RPBE predicts that BaMnO$_2$S (#123) has a density of states within about 0.2 eV of the Fermi energy of 0.647 states/eV per atom, an electron spin polarization in an energy window around E$_F$ of 32.73 % and a maximum atom-resolved spin moment of 3.238 μB.
PBE predicts that magnesium copper zinc sulfide (Mg$_2$CuZnS$_4$) (#99) has a density of states within about 0.2 eV of the Fermi energy of 0.376 states/eV per atom.
PBEsol gives AuAl (Cmmm) a density of states within about 0.2 eV of the Fermi energy of 0.211 states/eV per atom and an average Fermi velocity of 12.82 10⁵ m/s.
PBEsol gives TiMoAl$_6$ intermetallic (#123) (-3.6% equibiaxial strain in (001), other strain components zero) a density of states within about 0.2 eV of the Fermi energy of 0.284 states/eV per atom, an E$_{strained}$ − E$_{unstrained}$ of 46.08 meV/atom and a ⟨σ$_∥$⟩ (tension positive) of -14.57 GPa.
LDA predicts that a two-dimensional (2D) nanosheet of hafnium vanadium sulfide (HfVS$_4$) (at the lattice parameters of HfVSe$_4$) has a density of states within about 0.2 eV of the Fermi energy of 0.612 states/eV per atom, an electron spin polarization in an energy window around E$_F$ of 97.85 % and a maximum atom-resolved spin moment of 1.069 μB.
PBEsol gives NbAu intermetallic (#129) a density of states within about 0.2 eV of the Fermi energy of 0.644 states/eV per atom.
PBEsol predicts that Ru5Mo3 (R32) (remark: doubtful) has a density of states within about 0.2 eV of the Fermi energy of 0.997 states/eV per atom.
PBEsol gives D022 VNi3 (I4/mmm) (at 3 GPa) a density of states within about 0.2 eV of the Fermi energy of 0.649 states/eV per atom and an average Fermi velocity of 2.776 10⁵ m/s.
PBE predicts that iridium tungsten oxide (IrWO$_5$) (#38) (+1.6% equibiaxial strain in (001), other strain components zero) has a density of states within about 0.2 eV of the Fermi energy of 0.296 states/eV per atom, a maximum atom-resolved spin moment of 0.000 μB, an E$_{strained}$ − E$_{unstrained}$ of 11.24 meV/atom and a ⟨σ$_∥$⟩ (tension positive) of 8.481 GPa.
PBE gives La2Al2I (P63/mmc) (on the lattice of La2Ru2I) a density of states within about 0.2 eV of the Fermi energy of 0.419 states/eV per atom.
PBE gives copper germanium telluride (#44) ((100) biaxial strain, ε = +1%) a density of states within about 0.2 eV of the Fermi energy of 0.179 states/eV per atom.
LDA predicts that B2 LuAu (Pm-3m) (+3% biaxial strain in the (001) plane, other dimensions held) has a density of states within about 0.2 eV of the Fermi energy of 0.509 states/eV per atom and an average Fermi velocity of 6.812 10⁵ m/s.